Computed values

DFT (PBEsol) gives tetragonal Mg3Au4Al [P4/mmm] a N(E) within ~0.2 eV of E_F of 0.298 states/eV per atom.
DFT (PBEsol) predicts that trigonal HfTiSn2C4 [P3m1] (remark: doubtful) has a static dielectric constant of 18.7.